{"formula": "fluorinated MgO(111), 13.1/nm² bridging F, 4.4/nm² adsorbed HF", "case": "0.92 nm² surface cell", "xc": "r2SCAN+rVV10", "remark": "a rebuilt layer, which a real surface needn't reach; from a provisional projection", "mean ICOHP of the intact back bonds to Mg before the modification (lifted surface O bonded to 1 H of the added atoms) [eV]": -1.30, "mean ICOHP of the intact back bonds to Mg after the modification (lifted surface O bonded to 1 H of the added atoms) [eV]": -1.81}